Simulation summary

Within MACE-MPA-0 (machine-learned potential), GaAl<sub>5</sub>N<sub>5</sub>P (space group P3m1) ((0001) plane strained biaxially by +3%) is found to have an energy relative to the unstrained structure of 19.52 meV atom⁻¹ and a ⟨σ<sub>∥</sub>⟩ (tension positive) of 8.595 GPa. Within optB88-vdW, ilmenite-type LiNbO<sub>3</sub> ((11-20) plane strained biaxially by +2%) is found to have an energy relative to the unstrained structure of 4.012 meV atom⁻¹ and a ⟨σ<sub>∥</sub>⟩ (tension positive) of 2.741 GPa. Cd2ZnSeTe2 (space group I-4m2) (+3.6% shear strain between [001] and [100]) was studied in PBEsol, where its energy relative to the unstrained structure equals 2.883 meV atom⁻¹ and its stress in shear equals 0.855 GPa. Within PBEsol, Cd<sub>2</sub>HgZnSe<sub>3</sub>S (space group Pmm2) ((001) plane strained biaxially by +2.4%) is found to have an energy relative to the unstrained structure of 4.391 meV atom⁻¹ and a ⟨σ<sub>∥</sub>⟩ (tension positive) of 1.114 GPa. Within r2SCAN, AuAgCl6 (space group R-3) (-0.5% biaxial strain in the (0001) plane) is found to have an energy relative to the unstrained structure of 0.083 meV atom⁻¹ and a ⟨σ<sub>∥</sub>⟩ (tension positive) of -0.109 GPa. BaNiF6 (space group R-3m) (+2% uniaxial strain along [1-100]) was studied in WC, where its energy relative to the unstrained structure equals 0.538 meV atom⁻¹ and its uniaxial stress σ (positive in tension) equals 0.967 GPa. Within PET-OMat-S (machine-learned potential), Ge<sub>5</sub>Si (space group P3m1) (+1.6% [0001] uniaxial strain, lateral dimensions fixed) is found to have an energy relative to the unstrained structure of 2.418 meV atom⁻¹ and a uniaxial stress σ (positive in tension) of 2.072 GPa. monoclinic Ga<sub>2</sub>O<sub>3</sub> ((100) plane strained biaxially by +1.2%) was studied in PET-OMat-S (machine-learned potential), where its energy relative to the unstrained structure equals 2.185 meV atom⁻¹ and its ⟨σ<sub>∥</sub>⟩ (tension positive) equals 2.574 GPa. ZnGaAsS (space group R3m) ((0001) plane strained biaxially by +1.5%) was studied in MACE-MPA-0 (machine-learned potential), where its energy relative to the unstrained structure equals 4.348 meV atom⁻¹ and its ⟨σ<sub>∥</sub>⟩ (tension positive) equals 2.054 GPa. SrSnO<sub>3</sub> (space group Cmcm) (+1.6% [100] uniaxial strain, lateral dimensions fixed) was studied in PBEsol+D3, where its energy relative to the unstrained structure equals 3.184 meV atom⁻¹ and its uniaxial stress σ (positive in tension) equals 4.772 GPa. Within PBEsol, Cd<sub>3</sub>PBrI<sub>2</sub> (space group Pm) (-1.5% uniaxial strain parallel to [010]) is found to have an energy relative to the unstrained structure of 0.854 meV atom⁻¹ and a uniaxial stress σ (positive in tension) of -0.531 GPa. Within SevenNet-l3i5+D3(BJ) (machine-learned potential), Cd2Sn2As2BiSb (space group C2) (+1.2% uniaxial strain along [100]) is found to have an energy relative to the unstrained structure of 0.376 meV atom⁻¹ and a uniaxial stress σ (positive in tension) of 0.320 GPa.